With vdW-DF3-opt1, we obtain for tetragonal BaCuAlSi$_2$ (100) [#119] (film 6.5 angstroms in thickness) a workfunction of 3.8 eV. With HSE06, we obtain for orthorhombic UTcC$_2$ (001) [#62] (film 16.4 angstroms in thickness) a workfunction of 4.8 eV. With HSE06, we obtain for tetragonal Nb$_5$Cr$_4$Al (110) [#123] (film 8.8 angstroms in thickness) a workfunction of 4.7 eV. Calculations on a (001) film of TiMoAl4 (about 12 Å thick ({001} on the underlying tetragonal axes), with Nb for the outermost Ti) with rev-vdW-DF2 yield a workfunction of 4.3 eV.